First-principles data

We ran r²SCAN on the (11-20) surface of wurtzite MgSe (space group P63mc) and found that its r2SCAN E_ads(H2, molecular) is -0.12 eV.

We ran r²SCAN on tetragonal N4TaTi4(310) (space group I4/m, tetragonal) and found that its r2SCAN E_ads(H2, molecular) is -0.43 eV.

We ran r²SCAN on cubic SSc3Se3(100) (space group I4132, cubic) and found that its r2SCAN E_ads(H2, molecular) is -0.18 eV.

We ran r²SCAN on tetragonal SiZr3(110) (space group P42/n, tetragonal) and found that its r2SCAN E_ads(H2, molecular) is -0.40 eV.

When orthorhombic AsGaY2(010) (space group Cmcm, orthorhombic) is calculated with r²SCAN, the r2SCAN E_ads(H2, molecular) is -0.12 eV.

We ran r²SCAN on orthorhombic CrIrO4(010) (space group Cmmm, orthorhombic) and found that its r2SCAN E_ads(H2, molecular) is -0.27 eV.

When the (10-10) surface of Ti2GeN (space group P63/mmc) is calculated with r²SCAN, the r2SCAN E_ads(H2, molecular) is -0.22 eV.

When tetragonal O6Ta2V(110) (space group P42/mnm, tetragonal) is calculated with r²SCAN, the r2SCAN E_ads(H2, molecular) is -0.30 eV.

We ran r²SCAN on rhombohedral N2YZr(10-14) (space group R-3m, rhombohedral) and found that its r2SCAN E_ads(H2, molecular) is -0.11 eV.

When cubic OTi3Zn2(221) (space group P4132, cubic) is calculated with r²SCAN, the r2SCAN E_ads(H2, molecular) is -0.39 eV.

We ran r²SCAN on cubic ordered Zr0.125Ti0.875N(100) (space group Fm-3m, cubic) and found that its r2SCAN E_ads(H2, molecular) is -0.12 eV.

We ran r²SCAN on the (103) surface of La2BiO2 (space group I4/mmm) and found that its r2SCAN E_ads(H2, molecular) is -0.08 eV.

We ran r²SCAN on monoclinic Ga4Mg2Y(110) (space group C2/c, monoclinic) and found that its r2SCAN E_ads(H2, molecular) is -0.20 eV.

We ran r²SCAN on tetragonal La4Sb3Te(100) (space group I4/mmm, tetragonal) and found that its r2SCAN E_ads(H2, molecular) is -0.13 eV.

When a (111) slab of cubic cesium aluminate (CsAlO2) (space group Fd-3m, cubic) is calculated with r²SCAN, the r2SCAN E_ads(H2, molecular) is -0.16 eV.

We ran r²SCAN on the (130) surface of Ti4CoN2 (space group Cmcm) and found that its r2SCAN E_ads(H2, molecular) is -0.38 eV.

When hexagonal N3Sc4Si(10-10) (space group P63/mmc, hexagonal) is calculated with r²SCAN, the r2SCAN E_ads(H2, molecular) is -0.16 eV.

We ran r²SCAN on rhombohedral Au12Ca2Pd5(10-11) (space group R-3m, rhombohedral) and found that its r2SCAN E_ads(H2, molecular) is -0.43 eV.

When tetragonal Fe6Ga2N(001) (space group P4/mmm, tetragonal) is calculated with r²SCAN, the r2SCAN E_ads(H2, molecular) is -0.33 eV.